First-principles data

| Formula | Symmetry | System | Functional | Remark | Result |
|---|---|---|---|---|---|
| Rb2CdCl2Br2 | I4/mmm | - | PET-OMAD-S (machine-learned potential) | - | bulk modulus 19 GPa |
| MgPd2Cu | I4/mmm | Au replacing Pd (Au_Pd) (site 1 of 2), sublattice concentration 1/16 | HSEsol | - | electronic density of states near the Fermi level (within about 0.4 eV) 0.198 states/eV per atom |
| ordered In0.5Ga0.5Te | P3m1 | two-dimensional crystal, 2-layer | HSEsol | doubtful: this k-mesh is coarse for a metal | ionisation energy 5.39 eV |
| Ti2TaWCo8Ni4 | Fmm2 | - | GGA-PBEsol | - | magnetic moment per atom 0.21 μB per atom |
| AgCu6In | P-6m2 | Pd substituting for Cu (site 1 of 2), 1 in 18 | GGA-PBEsol | - | electronic density of states near the Fermi level (within about 0.4 eV) 0.283 states/eV per atom |
| Ga7AlP4As4 | R3m | - | PET-OMat-S (machine-learned potential) | - | modulus of rigidity (Hill average) 42.67 GPa; Hill-averaged Young's modulus 105.6 GPa; elastic modulus C11 130.2 GPa; elastic modulus C12 39.00 GPa; elastic modulus C13 30.59 GPa; elastic modulus C33 141.9 GPa |
| CoSeBr | Pmmn | two-dimensional crystal, 2-layer | r²SCAN | - | electronic density of states near the Fermi level (within about 0.2 eV) 0.224 states/eV per atom; maximum site-projected spin moment 0.200 μB |
| SrRh2Ga2 | I4/mmm | neutral Ga vacancy, 25-atom cell | r²SCAN | - | mean outward relaxation of the nearest neighbours around the defect -0.105 Å; largest host-atom relaxation distance 0.170 Å |